With DFT-PBEsol, we obtain for wurtzite-type GaN with gadolinium substituted on 33.3% of the cation sites ((0001) film at -2% biaxial strain, one quasi-random Ga32Gd16N48 cell, lowest unconstrained path found for polarization reversal in 48 formula units) (remark: not checked against measurements) a barrier height for polarization switching of 46.3 meV per formula unit.